Compound & Symmetry & Method & σ$_{abs}$/V for a small spherical nanoparticle in water at λ = 400–700 nm [μm²/μm³] & σ$_{abs}$/V for a small spherical nanoparticle in water at λ = 700–1350 nm [μm²/μm³] \\
\hline
orthorhombic La$_2$IrPdGe$_4$ & Amm2, orthorhombic & DFT (r2SCAN) & 18 & 7.2 \\
monoclinic Au$_4$In & P2$_1$/c, monoclinic & DFT (r2SCAN) & 20 & 3.5 \\
spinel CuRh$_2$S$_4$ & Fd$\bar{3}$m, cubic & DFT (r2SCAN) & 11 & 3.5 \\
tetragonal LaY$_2$Sc$_2$ & P4/mbm, tetragonal & DFT (r2SCAN) & 19 & 4.5 \\
tetragonal Mg$_4$Zn$_5$ & I4/mmm, tetragonal & DFT (r2SCAN) & 5.6 & 1.4 \\
tetragonal La$_2$RhIn$_8$ & P4/mmm, tetragonal & DFT (r2SCAN) & 17 & 4.1 \\
tetragonal ZrVPt$_6$ & P4/mmm, tetragonal & DFT (r2SCAN) & 7.7 & 2.9 \\
hexagonal La$_2$PdCuSi$_2$ & P$\bar{6}$m2, hexagonal & DFT (r2SCAN) & 21 & 5.8 \\